Task: estimate the HSE06 result for a vacancy of Si in beta-Si3N4 (space group P63/m) (charge -1, spin 1/2, about C1 symmetry, nucleus: N with 3 Si at 1.74 to 1.75 Å, 2.59 Å from the atom with the most spin).
Answer: ¹⁴N HFC principal value Aii (lowest in magnitude) 6.23 MHz, ¹⁴N A-tensor eigenvalue of intermediate magnitude 6.32 MHz, A(¹⁴N) principal value (largest in magnitude) 22.0 MHz and part of the ¹⁴N hyperfine constant a_iso due to core-electron spin polarization -5.00 MHz